First-principles data

According to r2SCAN meta-GGA, CsCl-type lithium bromide (remark: doubtful: it includes the strain energy of another functional's geometry) has a relative energy vs. the wurtzite polymorph of 295.1 meV per atom. At the RPA@r²SCAN level, wurtzite cadmium(II) oxide (Cmc21 symmetry before relaxation) shows a relative energy vs. the wurtzite polymorph of 0.010 meV per atom.